| Compound | Symmetry | System | Theory | Remark | Result |
|---|---|---|---|---|---|
| Pd7SnP2Te2 | I4/mmm | As substituting for Te, 1 in 4 | DFT-PBEsol | doubtful: the average over energy may be far from the value at the Fermi level itself, and can even change the other way | density of states within about 0.4 eV of the Fermi level 0.369 states/eV per atom |
| CuO | P42/mmc | F substituting for O, 25% F | DFT-r2SCAN | - | lattice constant a 2.919 Å; lattice constant c 5.258 Å; mean distance from the doped site to its 4 nearest neighbours 2.068 Å |